First-principles data

Compound  Symmetry  Method  Remark  Result
Fe13Zn3  Pm-3m  r²SCAN  -  maximum atomic magnetic moment μ_max 2.82 μ_B; spontaneous magnetization 2.04 T; magnitude of the spin polarization at the Fermi level 24 %; energy of the lowest non-ferromagnetic order relative to the ferromagnetic state 103 meV per magnetic atom
In8Tc(PF6)7F6  P1  r²SCAN  the magnetic order is undecided  maximum atomic magnetic moment μ_max 1.66 μ_B; spontaneous magnetization 0.02 T; energy of the lowest non-ferromagnetic order relative to the ferromagnetic state 0.0 meV per magnetic atom